Computed values

- CuMn7O12 in Im-3, cubic: r2SCAN maximum magnetic moment on an individual atom 3.32 μB, Js 1.57 T, absolute value of the spin polarization at EF 100 %, energetic preference for ferromagnetism over the lowest-lying alternative ordering 61 meV per magnetic atom
- CuMnBr4 in I-4, tetragonal: r2SCAN+U+rVV10 maximum magnetic moment on an individual atom 4.43 μB, Js 0.27 T, energetic preference for ferromagnetism over the lowest-lying alternative ordering 17 meV per magnetic atom
- Gd2Th5O13 in P1, triclinic: r2SCAN maximum magnetic moment on an individual atom 6.88 μB
- TlVI3 in P63/mmc: PBE maximum magnetic moment on an individual atom 2.48 μB, Js 0.00 T, energetic preference for ferromagnetism over the lowest-lying alternative ordering -106 meV per magnetic atom
- Cr2O3F3 in R3, rhombohedral: r2SCAN+U (remark: the magnetic order is undecided) maximum magnetic moment on an individual atom 2.23 μB, Js 0.39 T, energetic preference for ferromagnetism over the lowest-lying alternative ordering 0.0 meV per magnetic atom
- InVCl3 in Imma, orthorhombic: r2SCAN+U+rVV10 maximum magnetic moment on an individual atom 2.48 μB, Js 0.00 T, energetic preference for ferromagnetism over the lowest-lying alternative ordering -30 meV per magnetic atom
- Ir3O7 in Immm: r2SCAN (remark: the magnetic order is undecided) maximum magnetic moment on an individual atom 0.77 μB, Js 0.09 T, absolute value of the spin polarization at EF 1 %, energetic preference for ferromagnetism over the lowest-lying alternative ordering -9 meV per magnetic atom
- La2NiBeI in P-6m2, hexagonal: r2SCAN+rVV10 maximum magnetic moment on an individual atom 0.08 μB, Js 0.01 T, absolute value of the spin polarization at EF 6 %, energetic preference for ferromagnetism over the lowest-lying alternative ordering 7 meV per magnetic atom